Simulation summary

crystal  case  functional  remark  relative Gibbs energy of the pre-reactive complex (25 °C, separated reactants as zero) [kJ/mol]  free energy of the adduct intermediate relative to the isolated reactants at 25 °C [kJ/mol]  second transition-state free energy at 25 °C for silicon–oxygen bond formation with hydrogen transfer and cleavage of the Si–Si and O–O bonds, referenced to infinitely separated reactants [kJ/mol]  Gibbs free energy of the product complex relative to the separated reactants at 25 °C [kJ/mol]
Si-Si oxidation step for SiGe in aqueous H2O2 (cluster model: Si(GeH3)2(OH)-SiH3)  3 additional explicit water molecules, 1 M etchant, stepwise oxidation  ωB97M-V/SMD//B3LYP-D4  this method missed its lab check  22.3  78.1  113.4  -500.6